1. ordered Zr5Mo0.5W0.5 in P-1: HSE12s mean density of states in a window of roughly ±0.4 eV centred on EF 1.072 states/eV per atom
2. Ti6CuRhPt4 in Pmmm: GGA-PBEsol (remark: doubtful: it relaxed to a cell whose proportions differ from the given one's by over 8%) mean density of states in a window of roughly ±0.4 eV centred on EF 1.026 states/eV per atom, energy relative to the I4/mmm ordering -0.252 meV per atom
3. Fe8Co4SnGe3 in P-43m: GGA-PBEsol mean density of states in a window of roughly ±0.4 eV centred on EF 0.689 states/eV per atom, electron spin polarization in an energy window around EF -7.46 %, Voigt–Reuss–Hill shear modulus 84.03 GPa, Young's modulus (Voigt–Reuss–Hill average) 223.0 GPa, c11 270.5 GPa, c12 186.7 GPa
4. C6I2N4Te2 in P21/c, at 6 GPa: r²SCAN mean density of states in a window of roughly ±0.4 eV centred on EF 0.177 states/eV per atom
5. Ge5C7 in Cm, -2.4% biaxial strain in the (001) plane: LDA mean density of states in a window of roughly ±0.4 eV centred on EF 0.170 states/eV per atom, mean in-plane stress σ∥ (positive = tensile) -10.07 GPa
6. intermetallic Mn4Co8ZnIn3 in Pm-3m, -1% biaxial strain in the (110) plane: r²SCAN mean density of states in a window of roughly ±0.4 eV centred on EF 0.898 states/eV per atom, electron spin polarization in an energy window around EF -43.69 %, maximum local spin moment 3.545 μ_B
7. NiAuZn10 in Imm2: HSE mean density of states in a window of roughly ±0.4 eV centred on EF 0.201 states/eV per atom
8. intermetallic NbVMo4 in P21/m, -1.2% biaxial strain in the (001) plane: r²SCAN mean density of states in a window of roughly ±0.4 eV centred on EF 0.529 states/eV per atom, energy relative to the unstrained structure 4.980 meV per atom, mean in-plane stress σ∥ (positive = tensile) -4.371 GPa
9. BiSb3S3 in R-3m, +1% biaxial strain in the (0001) plane: r²SCAN mean density of states in a window of roughly ±0.4 eV centred on EF 0.087 states/eV per atom
10. intermetallic HfPb in Cmcm: r²SCAN mean density of states in a window of roughly ±0.4 eV centred on EF 0.440 states/eV per atom, highest zone-center phonon frequency of the computed cell 154.7 1/cm
11. Zr3O (zirconium oxide) in P-31c: r²SCAN mean density of states in a window of roughly ±0.4 eV centred on EF 0.496 states/eV per atom
12. CuPdAu2In in P3m1: mTASK mean density of states in a window of roughly ±0.4 eV centred on EF 0.312 states/eV per atom